DFT results

[LDA] ordered Ta0.5Nb0.5WS2Se2 in No. 187 (remark: doubtful: it includes the strain energy of another functional's geometry): alloy formation enthalpy from the P-6m2 parent compounds NbWS2Se2 and TaWS2Se2 = -0.056 meV/atom
[PBE] Fe in I4/mmm, Co substituting for Fe, 1 in 32: lattice constant a = 2.424 Å, cell parameter along the c axis = 3.665 Å, doped-site bond distance d_avg, averaged over the 12 nearest neighbours = 2.482 Å, per-atom volume change ΔV/V0 = -0.154 %
[PBEsol] Co2Pd, (001) film, about 12 Å thick ({110} on the underlying cubic axes), with Fe for the outermost Co: electron work function = 3.96 eV
[r2SCAN] PtCu6 in C2/m, (100) surface, 12.9 Å film (remark: doubtful: it includes the strain energy of another functional's geometry): γ_surf = 1.61 J/m²
[PBE] InSb in Cmc21, Ti substituting for In, under +3.6% of biaxial strain in the (11-20) plane, 12.5% Ti: theoretical energy gap between occupied and unoccupied states = 0.000 eV
[PBE] InGaAlSb3 in No. 6 (remark: doubtful: it includes the strain energy of another functional's geometry): formation energy from the elements = -0.13 eV/atom
[PBEsol] Ge2PBr, C substituting for P in a sheet, under +2% of biaxial strain in its plane, 1 in 8: electron work function = 5.41 eV
[GFN1-xTB (tight binding)] In4AlGaP4As2 in No. 21: shear modulus (VRH average) = 22.69 GPa, Hill-averaged Young's modulus = 61.06 GPa, frequency of the highest optical mode at Γ in the computed cell = 365.4 cm⁻¹, alloy formation enthalpy from the I-4m2 parent compounds In2GaP2As and In2AlP2As = -8.093 meV/atom